First-principles data

[r2SCAN with semicore states] amorphous InGaZnO4 of low density (5.24 g/cm³), Ga atom (bonded to 4 O at 1.82 to 1.95 Å), defect-free, quenched sample 3 (remark: such values missed their lab check; a learned potential made the glass; the sign means little, as η is near 1): quadrupole interaction constant C_Q of the ⁷¹Ga nucleus = -19.8 MHz